Calculated properties

| Formula | System | Theory | Remark | Result |
|---|---|---|---|---|
| 4H polytype of SiC (P6₃mc) with lead substituted for 6.25% of its silicon atoms (3.0×10²¹ dopants per cm³) | periodic array of neutral dopants, site beside 4 C (hexagonal), at the undoped r2SCAN lattice, site symmetry 3m, no spin-orbit coupling | LAK on r2SCAN geometries | not checked against measurements | computed forbidden energy gap of the dopant-free host 3.008 eV |
| Ce-doped Zn₂SnO₄ (P₄₁₂₂), 12.5% Ce_Zn, 3.1×10²¹ cm⁻³ | periodic array of neutral dopants, site beside 4 O, at the undoped r2SCAN lattice, no spin-orbit coupling | HSE06 on r2SCAN geometries | not checked against measurements | computed forbidden energy gap of the dopant-free host 3.228 eV |
| F-43m InP containing 3.1×10²⁰ cm⁻³ of Al_In defects (1.56% of In sites) | periodic array of neutral dopants, at the undoped r2SCAN+rVV10 lattice, no spin-orbit coupling | r²SCAN | not checked against measurements | computed forbidden energy gap of the dopant-free host 1.076 eV; computed occupied–unoccupied gap of the doped cell on the sampled k-grid 1.090 eV |
| AlN (P63mc) with Pb on 2.78% of the Al sites (1.3×10²¹ cm⁻³) | periodic array of neutral dopants, at the undoped r2SCAN lattice, no spin-orbit coupling | r²SCAN | not checked against measurements | computed forbidden energy gap of the dopant-free host 4.882 eV; computed occupied–unoccupied gap of the doped cell on the sampled k-grid 0.504 eV |
| cubic BN (F-43m) with Mg at 3.12% of the B positions and a dopant density of 2.7 × 10²¹ /cm³ | periodic array of neutral dopants, at the undoped r2SCAN lattice, no spin-orbit coupling | LAK on r2SCAN geometries | not checked against measurements | computed forbidden energy gap of the dopant-free host 5.528 eV |
| SiGe:S (F-43m, [S] = 1.5×10²¹ cm⁻³, 6.25% of the Si sublattice) | ordered alloy, periodic array of neutral dopants, at the undoped r2SCAN lattice, site symmetry -43m, no spin-orbit coupling | r²SCAN | not checked against measurements | computed forbidden energy gap of the dopant-free host 0.774 eV |
| F-43m AlSb containing 5.4×10²⁰ cm⁻³ of Te_Sb defects (3.12% of Sb sites) | periodic array of neutral dopants, at the undoped r2SCAN+rVV10 lattice, no spin-orbit coupling | TASK on r2SCAN geometries | not checked against measurements | computed forbidden energy gap of the dopant-free host 2.083 eV |
| hexagonal MoS₂ (2H, P63/mmc) with 12.5% Zr occupancy of the Mo site (2.3×10²¹ Zr atoms/cm³) | bulk layered crystal, periodic array of neutral dopants, at the undoped r2SCAN+rVV10 lattice, no spin-orbit coupling | HSE06 on r2SCAN+rVV10 geometries | not checked against measurements | computed forbidden energy gap of the dopant-free host 1.489 eV |
| 4H polytype of SiC (P6₃mc) with titanium substituted for 2.78% of its silicon atoms (1.3×10²¹ dopants per cm³) | periodic array of neutral dopants, site beside 4 C (quasi-cubic), at the undoped r2SCAN lattice, site symmetry 3m, no spin-orbit coupling | LAK on r2SCAN geometries | not checked against measurements | computed forbidden energy gap of the dopant-free host 3.008 eV |
| MgZnO2 (Pmc21) with Ce on 12.5% of the Mg sites (2.6×10²¹ cm⁻³) | ordered alloy, periodic array of neutral dopants, at the undoped r2SCAN lattice, no spin-orbit coupling | r²SCAN | not checked against measurements | computed forbidden energy gap of the dopant-free host 2.657 eV |
| Zn2SnO4 (P4122) with Zr on 6.25% of the Zn sites (1.5×10²¹ cm⁻³) | periodic array of neutral dopants, site beside 6 O, at the undoped r2SCAN lattice, site symmetry 2, no spin-orbit coupling | HSE06 on r2SCAN geometries | not checked against measurements | computed forbidden energy gap of the dopant-free host 3.226 eV |
| BAs (F-43m) with Cd on 1.56% of the B sites (5.7×10²⁰ cm⁻³) | periodic array of neutral dopants, at the undoped r2SCAN lattice, no spin-orbit coupling | LAK on r2SCAN geometries | not checked against measurements | computed forbidden energy gap of the dopant-free host 1.714 eV |
| Tl-doped Si₃Ge (P-4m2, 6.25% of Ge sites substituted, 7.5×10²⁰ cm⁻³) | ordered alloy, periodic array of neutral dopants, at the undoped r2SCAN lattice, no spin-orbit coupling | LAK on r2SCAN geometries | not checked against measurements | computed forbidden energy gap of the dopant-free host 0.929 eV |
| AlP (F-43m) with Si on 3.12% of the P sites (7.6×10²⁰ cm⁻³) | periodic array of neutral dopants, at the undoped r2SCAN lattice, site symmetry -43m, no spin-orbit coupling | HSE06 on r2SCAN geometries | not checked against measurements | computed forbidden energy gap of the dopant-free host 2.285 eV |
| 2H-stacked MoSe₂ (P63/mmc) in which hafnium substitutes for 4.17% of the molybdenum atoms (impurity density 6.7×10²⁰ cm⁻³) | bulk layered crystal, periodic array of neutral dopants, at the undoped r2SCAN+rVV10 lattice, no spin-orbit coupling | TASK on r2SCAN+rVV10 geometries | not checked against measurements | computed forbidden energy gap of the dopant-free host 1.223 eV |
| AlN (space group P63mc) doped with 3.0×10²¹ cm⁻³ Sn (6.25% of the Al sublattice) | periodic array of neutral dopants, at the undoped r2SCAN lattice, no spin-orbit coupling | r²SCAN | not checked against measurements | computed forbidden energy gap of the dopant-free host 4.882 eV |
| MgZnO2 (Pmc21) with Sn on 12.5% of the Zn sites (2.6×10²¹ cm⁻³) | ordered alloy, periodic array of neutral dopants, at the undoped r2SCAN lattice, no spin-orbit coupling | HSE06 on r2SCAN geometries | not checked against measurements | computed forbidden energy gap of the dopant-free host 3.845 eV |
| F-43m InSb containing 9.0×10²⁰ cm⁻³ of Be_In defects (6.25% of In sites) | periodic array of neutral dopants, at the undoped r2SCAN+rVV10 lattice, no spin-orbit coupling | r²SCAN | not checked against measurements | computed forbidden energy gap of the dopant-free host 0.106 eV |
| cubic SrTiO₃ (Pm-3m) with Cl at 2.08% of the O positions and a dopant density of 1.0 × 10²¹ /cm³ | periodic array of neutral dopants, at the undoped r2SCAN lattice, no spin-orbit coupling | r²SCAN | not checked against measurements | computed forbidden energy gap of the dopant-free host 2.279 eV |
| ZnO (P63mc) with Bi on 6.25% of the Zn sites (2.6×10²¹ cm⁻³) | periodic array of neutral dopants, at the undoped r2SCAN lattice, no spin-orbit coupling | HSE06 on r2SCAN geometries | not checked against measurements | computed forbidden energy gap of the dopant-free host 2.514 eV |